Simulation summary

1. interstitial H in non-crystalline Ga-Zn oxide of metal ratio Ga:Zn = 1:2, simulation cell of 156 atoms, sample ID 6: HSE06 (relaxed in HSE06) (remark: a learned potential made the glass; the activation energy is too high, to judge by measurements) long-range migration barrier from the lowest-energy site, charge state +1 1.19 eV
2. N on O's site near the interface of amorphous HfO2 on amorphous SiO2, 1.3 Å into the amorphous HfO2 from interface 1, at a site bonded to 3 Hf: HISS (remark: one site in one model; a nearby site is lower; a lower state of another sort isn't counted; includes a wider rearrangement of the stack; not converged with the cell's size; an unsure charge correction; the same calculation in HSE06 missed its lab check) effective correlation energy U for defect charge q = +4 -0.12 eV, effective correlation energy U for defect charge q = +3 -0.43 eV
3. ZrHfO$_{4}$ (space group Pc), La$_\text{Zr}$-La$_\text{Hf}$ pair, polar orthorhombic phase, Hf and Zr in alternate (001) planes, charge -1, spin 1/2, about C1 symmetry, nucleus: Zr with 7 O at 2.03 to 2.26 Å, 2.26 Å from the atom with the most spin: r²SCAN on HSE06 geometries (remark: this charge is never the stable one; the defect's images may have set the spin's place; the isotropic part is numerically unsure by about 3 MHz; the isotropic part lacks core polarization; in a test radical the isotropic part was over 25% off the all-electron value) isotropic component of the ⁹¹Zr hyperfine tensor 4.15 MHz
4. cubic Y2O3, substitutional manganese on the yttrium site, Y site surrounded by 6 O atoms averaging 2.28 Å away, m_tot(q = 0) = 4 μB, m_tot(q = -1) = 5 μB: HSE06 hybrid DFT generalized coordinate change ΔQ, charge states 0/-1 3.10 amu^½ Å, largest shift in atomic position between the relaxed 0 and -1 charge states 0.30 Å